Computed values

| Formula | Symmetry | Method | Remark | Magnetic moment [μB/atom] | experiment |
|---|---|---|---|---|---|
| Mn2Pd5Au5 | C2/m | r2SCAN+rVV10 | - | 0.78 | - |
| HgMoN2 | P63mc | r2SCAN+rVV10 | - | 0.00 | - |
| intermetallic Ba<sub>2</sub>Pd<sub>5</sub>Au<sub>12</sub> | R-3m, #166 | r²SCAN | - | 0.00 | - |
| t-platinum dibismuthide | - | r2SCAN+rVV10 | - | 0.00 | - |
| Sb3AsTe6 | Pmc21 | r2SCAN+rVV10 | - | 0.00 | - |
| Mn6GaGe | P-6m2 | r²SCAN | - | 0.72 | - |
| Ag7 Ba8 F8 In1 Te8 | I-4m2, #119 | r2SCAN+rVV10 | - | 0.00 | - |
| Rb<sub>2</sub>SnTe<sub>5</sub> (rubidium tin telluride) | I4/mcm, #140 | r2SCAN+rVV10 | - | 0.00 | - |
| intermetallic ScZrSn | P4/nmm, #129 | r²SCAN | - | 0.00 | - |
| SrNiZr7O16 | P1 | r2SCAN0 | the magnetic order is undecided | 0.08 | - |
| Dy<sub>2</sub>Fe<sub>17</sub>C<sub>3</sub> (dysprosium iron carbide) | R-3m, #166 | r²SCAN | 4f moments left out | 1.90 | - |
| intermetallic Y<sub>2</sub>IrGa<sub>8</sub> | P4/mmm, #123 | r²SCAN | - | 0.00 | - |
| intermetallic Pd<sub>4</sub>Au<sub>3</sub> | Immm, #71 | r²SCAN | - | 0.00 | - |
| intermetallic CaMn<sub>4</sub>Al<sub>8</sub> | I4/mmm, #139 | r²SCAN | - | 0.00 | - |
| intermetallic Fe<sub>3</sub>Ni<sub>2</sub> | I4/mmm, #139 | r²SCAN | - | 1.97 | Fe0.6Ni0.4 (alloy, Fm-3m): saturation moment per atom 1.82 μB |
| Ir2Al3 | Immm | r²SCAN | - | 0.00 | - |
| Tl2SnO3 | Pnma | HSE06 | - | 0.00 | - |
| Br4 Cs6 O1 | R-3c, #167 | r2SCAN+rVV10 | - | 0.00 | - |
| Cu<sub>2</sub>ZnIn<sub>2</sub>S<sub>5</sub> (copper zinc indium sulfide) | Cm, #8 | HSE06 | - | 0.00 | - |
| Cs2 S1 Se1 | Imm2, #44 | r²SCAN | - | 0.00 | - |
| Bi1 Cu4 O32 Rh3 S8 | C2/m, #12 | HSE06 | - | 0.00 | - |
| HfTe4 | P4/mcc | r2SCAN+rVV10 | - | 0.00 | - |
| LaIr<sub>2</sub>O<sub>6</sub> (lanthanum iridium oxide) | P-31m, #162 | r²SCAN | - | 0.00 | - |
| intermetallic Mn<sub>12</sub>Fe<sub>17</sub> | I-43m, #217 | r²SCAN | - | 1.58 | - |
| AgCdAlTe<sub>3</sub> (silver cadmium aluminum telluride) | P-4, #81 | r2SCAN+rVV10 | - | 0.00 | - |
| Fe<sub>2</sub>Rh<sub>5</sub>Ge (iron rhodium germanide) | Pbam, #55 | r²SCAN | - | 1.25 | - |
| YV<sub>6</sub>Ge<sub>6</sub> (yttrium vanadium germanide) | P6/mmm, #191 | r²SCAN | - | 0.00 | - |
| SrMn7O12 | Im-3 | r²SCAN | - | 1.35 | - |
| intermetallic PtCd | P4/mmm, #123 | r²SCAN | - | 0.00 | - |
| ScCo2Ga3 | P6/mmm | PBEsol | - | 0.00 | - |
| intermetallic GdPt<sub>2</sub>In<sub>5</sub>Sn<sub>2</sub> | I4/mmm, #139 | r²SCAN | - | 0.00 | - |
| N32 Si15 V1 | R-3, #148 | r²SCAN | the magnetic order is undecided | 0.02 | - |